DFT results

crystal & space group & theory & calculated Eg [eV] \\
\hline
RbAgH₂Br₄ & #23 & HISS & 4.8 \\